First-principles data

When V7Ga2O6 [C2/m] is calculated with PBEsol, the DOS near E_F (about ±0.4 eV) is 0.668 states/eV per atom.